## AuAgCu2 in Cm
r²SCAN results
average interband contribution to Im(ε) in the 800–2500 nm range: 18